Calculations on TeO2 in P-421m with DFT-r2SCAN yield an electron DOS mass of 2.49 m0, a smallest principal value of the conduction-band effective mass tensor of 0.68 m0, a heaviest principal electron mass of 2.39 m0, an energy of the next band above the CBM at the same k-point, relative to the CBM of 0.00 eV, a density of states effective mass of holes mdh of 2.14 m0 and an effective hole mass mh* along the direction of smallest mass of 0.86 m0.
Calculations on Cd5Te4Cl2 in C2/c with r²SCAN+rVV10 yield an electron DOS mass of 0.13 m0, a smallest principal value of the conduction-band effective mass tensor of 0.13 m0, a heaviest principal electron mass of 0.16 m0, an energy of the next band above the CBM at the same k-point, relative to the CBM of 0.50 eV, a density of states effective mass of holes mdh of 2.27 m0 and an effective hole mass mh* along the direction of smallest mass of 0.55 m0.
Calculations on half-Heusler IrSbZr with DFT-r2SCAN yield an electron DOS mass of 0.95 m0, a smallest principal value of the conduction-band effective mass tensor of 0.44 m0, a heaviest principal electron mass of 0.44 m0, an energy of the next band above the CBM at the same k-point, relative to the CBM of 0.19 eV, a density of states effective mass of holes mdh of 2.16 m0 and an effective hole mass mh* along the direction of smallest mass of 0.59 m0.
Calculations on glaserite-type thallium molybdate with DFT-r2SCAN yield an electron DOS mass of 5.59 m0, a smallest principal value of the conduction-band effective mass tensor of 1.42 m0, a heaviest principal electron mass of 2.88 m0, an energy of the next band above the CBM at the same k-point, relative to the CBM of 0.52 eV, a density of states effective mass of holes mdh of 4.08 m0 and an effective hole mass mh* along the direction of smallest mass of 1.49 m0.
With DFT-r2SCAN, we obtain for spinel zinc gallate an electron DOS mass of 0.27 m0, a smallest principal value of the conduction-band effective mass tensor of 0.27 m0, a heaviest principal electron mass of 0.27 m0, an energy of the next band above the CBM at the same k-point, relative to the CBM of 3.59 eV, a density of states effective mass of holes mdh of 13.13 m0 and an effective hole mass mh* along the direction of smallest mass of 2.07 m0.
With r²SCAN+rVV10, we obtain for trigonal CaHInSn in P3m1 an electron DOS mass of 0.95 m0, a smallest principal value of the conduction-band effective mass tensor of 0.17 m0, a heaviest principal electron mass of 0.52 m0, an energy of the next band above the CBM at the same k-point, relative to the CBM of 1.01 eV, a density of states effective mass of holes mdh of 0.31 m0 and an effective hole mass mh* along the direction of smallest mass of 0.12 m0.
With r²SCAN+rVV10, we obtain for rhombohedral CaHgO2 in R-3m an electron DOS mass of 0.92 m0, a smallest principal value of the conduction-band effective mass tensor of 0.42 m0, a heaviest principal electron mass of 0.90 m0, an energy of the next band above the CBM at the same k-point, relative to the CBM of 3.85 eV, a density of states effective mass of holes mdh of 2.76 m0 and an effective hole mass mh* along the direction of smallest mass of 0.91 m0.
Calculations on hexagonal cadmium hydroxychloride in P63mc with r²SCAN+rVV10 yield an electron DOS mass of 0.32 m0, a smallest principal value of the conduction-band effective mass tensor of 0.32 m0, a heaviest principal electron mass of 0.33 m0, an energy of the next band above the CBM at the same k-point, relative to the CBM of 2.24 eV, a density of states effective mass of holes mdh of 8.53 m0 and an effective hole mass mh* along the direction of smallest mass of 1.84 m0.
Calculations on trigonal Al5C6Lu3 in P31m with r²SCAN+rVV10 yield an electron DOS mass of 1.66 m0, a smallest principal value of the conduction-band effective mass tensor of 0.27 m0, a heaviest principal electron mass of 2.97 m0, an energy of the next band above the CBM at the same k-point, relative to the CBM of 1.94 eV, a density of states effective mass of holes mdh of 0.82 m0 and an effective hole mass mh* along the direction of smallest mass of 0.33 m0.
With DFT-r2SCAN, we obtain for orthorhombic P4Sr3 in Fdd2 an electron DOS mass of 0.987 m0, a smallest principal value of the conduction-band effective mass tensor of 0.46 m0, a heaviest principal electron mass of 1.84 m0, an energy of the next band above the CBM at the same k-point, relative to the CBM of 0.12 eV, a density of states effective mass of holes mdh of 4.709 m0 and an effective hole mass mh* along the direction of smallest mass of 1.834 m0.
With r²SCAN+rVV10, we obtain for Cu2WSe4 in I-42m an electron DOS mass of 2.29 m0, a smallest principal value of the conduction-band effective mass tensor of 1.35 m0, a heaviest principal electron mass of 3.25 m0, an energy of the next band above the CBM at the same k-point, relative to the CBM of 0.05 eV, a density of states effective mass of holes mdh of 2.13 m0 and an effective hole mass mh* along the direction of smallest mass of 0.81 m0.
Calculations on orthorhombic AsBrGa2Se in Pmn21 with DFT-r2SCAN yield an electron DOS mass of 0.20 m0, a smallest principal value of the conduction-band effective mass tensor of 0.14 m0, a heaviest principal electron mass of 0.28 m0, an energy of the next band above the CBM at the same k-point, relative to the CBM of 0.73 eV, a density of states effective mass of holes mdh of 0.99 m0 and an effective hole mass mh* along the direction of smallest mass of 0.14 m0.
With r²SCAN+rVV10, we obtain for ZnWN2 in R3m an electron DOS mass of 1.80 m0, a smallest principal value of the conduction-band effective mass tensor of 0.28 m0, a heaviest principal electron mass of 0.72 m0, an energy of the next band above the CBM at the same k-point, relative to the CBM of 2.22 eV, a density of states effective mass of holes mdh of 0.52 m0 and an effective hole mass mh* along the direction of smallest mass of 0.46 m0.
Calculations on 1T-CCl2Sc2 with r²SCAN+D4 yield an electron DOS mass of 2.11 m0, a closest approach in energy of the next band to the lowest conduction band in the vicinity of the CBM of 2.93 eV, a smallest principal value of the conduction-band effective mass tensor of 0.45 m0, a heaviest principal electron mass of 3.77 m0, an energy of the next band above the CBM at the same k-point, relative to the CBM of 3.09 eV and a density of states effective mass of holes mdh of 4.21 m0.
With r²SCAN+rVV10, we obtain for tetragonal FeNaSe2 in I-42d an electron DOS mass of 1.68 m0, a smallest principal value of the conduction-band effective mass tensor of 1.84 m0, a heaviest principal electron mass of 2.30 m0, an energy of the next band above the CBM at the same k-point, relative to the CBM of 0.21 eV, a density of states effective mass of holes mdh of 3.14 m0 and an effective hole mass mh* along the direction of smallest mass of 0.84 m0.
With r²SCAN+rVV10, we obtain for cesium silver indium chloride double perovskite an electron DOS mass of 0.30 m0, a smallest principal value of the conduction-band effective mass tensor of 0.30 m0, a heaviest principal electron mass of 0.30 m0, an energy of the next band above the CBM at the same k-point, relative to the CBM of 4.15 eV, a density of states effective mass of holes mdh of 5.09 m0 and an effective hole mass mh* along the direction of smallest mass of 0.83 m0.
Calculations on monoclinic SSe2 in C2 with DFT-r2SCAN yield an electron DOS mass of 0.42 m0, a smallest principal value of the conduction-band effective mass tensor of 0.16 m0, a heaviest principal electron mass of 0.42 m0, an energy of the next band above the CBM at the same k-point, relative to the CBM of 1.62 eV, a density of states effective mass of holes mdh of 2.96 m0 and an effective hole mass mh* along the direction of smallest mass of 0.25 m0.
Calculations on trigonal CdGa2I8 in P-3 with DFT-r2SCAN yield an electron DOS mass of 0.28 m0, a smallest principal value of the conduction-band effective mass tensor of 0.28 m0, a heaviest principal electron mass of 0.30 m0, an energy of the next band above the CBM at the same k-point, relative to the CBM of 0.95 eV, a density of states effective mass of holes mdh of 5.47 m0 and an effective hole mass mh* along the direction of smallest mass of 3.21 m0.
With r²SCAN+rVV10, we obtain for rhombohedral ordered In0.5Ga0.5SiTe3 in R3 an electron DOS mass of 1.29 m0, a smallest principal value of the conduction-band effective mass tensor of 0.31 m0, a heaviest principal electron mass of 0.81 m0, an energy of the next band above the CBM at the same k-point, relative to the CBM of 0.60 eV, a density of states effective mass of holes mdh of 3.33 m0 and an effective hole mass mh* along the direction of smallest mass of 0.42 m0.
Calculations on rhombohedral AlAuO2 in R-3m with DFT-r2SCAN yield an electron DOS mass of 0.73 m0, a smallest principal value of the conduction-band effective mass tensor of 0.29 m0, a heaviest principal electron mass of 1.23 m0, an energy of the next band above the CBM at the same k-point, relative to the CBM of 4.37 eV, a density of states effective mass of holes mdh of 2.77 m0 and an effective hole mass mh* along the direction of smallest mass of 0.42 m0.
Calculations on monoclinic sodium tellurite in P21/c with r²SCAN+rVV10 yield an electron DOS mass of 0.97 m0, a smallest principal value of the conduction-band effective mass tensor of 0.38 m0, a heaviest principal electron mass of 2.25 m0, an energy of the next band above the CBM at the same k-point, relative to the CBM of 0.32 eV, a density of states effective mass of holes mdh of 3.70 m0 and an effective hole mass mh* along the direction of smallest mass of 0.76 m0.
With r²SCAN+rVV10, we obtain for BaCaSn in Pnma an electron DOS mass of 0.38 m0, a smallest principal value of the conduction-band effective mass tensor of 0.15 m0, a heaviest principal electron mass of 0.78 m0, an energy of the next band above the CBM at the same k-point, relative to the CBM of 0.63 eV, a density of states effective mass of holes mdh of 2.14 m0 and an effective hole mass mh* along the direction of smallest mass of 0.57 m0.
With r²SCAN+rVV10, we obtain for cesium silver bismuth chloride double perovskite an electron DOS mass of 0.98 m0, a smallest principal value of the conduction-band effective mass tensor of 0.39 m0, a heaviest principal electron mass of 0.39 m0, an energy of the next band above the CBM at the same k-point, relative to the CBM of 1.99 eV, a density of states effective mass of holes mdh of 1.18 m0 and an effective hole mass mh* along the direction of smallest mass of 0.46 m0.
With DFT-r2SCAN, we obtain for Tl3BO3 in P63/m an electron DOS mass of 0.39 m0, a smallest principal value of the conduction-band effective mass tensor of 0.35 m0, a heaviest principal electron mass of 0.49 m0, an energy of the next band above the CBM at the same k-point, relative to the CBM of 0.25 eV, a density of states effective mass of holes mdh of 2.63 m0 and an effective hole mass mh* along the direction of smallest mass of 1.22 m0.